r2SCAN+U run on Cs3Cu5O4 (P2_1) finished: density = 4.69 g/cm³, energy above competing phases = 15 meV/atom
r2SCAN+rVV10 run on BAsO3 (R3) finished: density = 3.33 g/cm³, energy above competing phases = 83 meV/atom, cohesive energy = 5.44 eV/atom
r2SCAN+rVV10 run on Zn5O8H8Br6 (P-1) finished: density = 4.04 g/cm³, energy above competing phases = -17 meV/atom, cohesive energy = 3.28 eV/atom
strained cells' stresses (r2SCAN) run on alpha-HgS (P3_121), temperature: 600, bands: hse06, carriers: electrons, doping: 19 finished: longitudinal modulus, as AMSET was given it = 32 GPa
PBEsol run on K2AgAu2 (Immm) finished: formation energy = -0.2 eV/atom
r2SCAN run on Dy4MgAl3B16 (Pmm2) finished: shear modulus = 159 GPa, Young's modulus = 369 GPa
Boltzmann equation in the hybrid HSE06 run on LiAg3Si2O6 (Pca2_1), temperature: 300 finished: mean lattice thermal conductivity at 300 K by the Boltzmann equation in HSE06 = 1.11 W/(m K), lattice thermal conductivity in its worst direction at 300 K by the Boltzmann equation in HSE06 = 0.89 W/(m K), ratio of the best direction's lattice thermal conductivity to the worst's at 300 K by the Boltzmann equation in HSE06 = 1.61, mean width of the phonons, as a share of their frequency, at 300 K by the Boltzmann equation in HSE06 = 5.23 %, share of the lattice thermal conductivity that is tunnelling between modes at 300 K by the Boltzmann equation in HSE06 = 46.43 %
r2SCAN+U run on La3YCr4O16 (P1) finished: magnetic moment = 0.2 μB/atom
the Boltzmann equation for a metal (r2SCAN, scaled by Ziman's formula, with PBEsol's spin-orbit correction) run on ScHfZrN3 (I4mm), spin-orbit: if heavy finished: phonon-limited resistivity at 77 K by Ziman's formula = 1.11 μΩ cm
r2SCAN run on Co4Sn6Te3S3 (R-3), (10-11) face, non-spin-polarized (remark: may be polar) finished: surface energy = 0.7 J/m2
HSE06 run on AlSi8As (R3m) finished: least vertical distance from the electrons' band to the next, near its edge, in HSE06, up to 5 eV = 0.29 eV
Boltzmann equation in the hybrid HSE06 run on CuCmO2 (R-3m), temperature: 300, grain: 50 finished: mean width of the phonons, as a share of their frequency, at 300 K by the Boltzmann equation in HSE06 = 3.08 %, share of the lattice thermal conductivity that is tunnelling between modes at 300 K by the Boltzmann equation in HSE06 = 0.97 %
r2SCAN run on Na2Gd3VW4O20 (I-4) (remark: the magnetic order is undecided) finished: magnetic moment = 0.2 μB/atom
Boltzmann equation in PET-OMat, on a structure that the potential relaxed and DFT didn't run on CuPd3O4 (C2), temperature: 300 finished: share of the lattice thermal conductivity that is tunnelling between modes at 300 K by the Boltzmann equation in a learned potential = 1.31 %, share of the heat-carrying phonons' scattering that is by four-phonon collisions at 300 K by the Boltzmann equation in a learned potential = 10.0 %, free path beyond which half of the heat is carried at 300 K by the Boltzmann equation in a learned potential = 115.7 nm, lattice thermal conductivity along a at 300 K by the Boltzmann equation in a learned potential = 33.33 W/(m K), lattice thermal conductivity along b at 300 K by the Boltzmann equation in a learned potential = 28.91 W/(m K), lattice thermal conductivity along c at 300 K by the Boltzmann equation in a learned potential = 27.64 W/(m K)
r2SCAN+rVV10 run on CuSbI (R-3m) finished: volume = 30 Å³/atom
r2SCAN run on Sc3B4O (R-3m) finished: formation energy = -1.5 eV/atom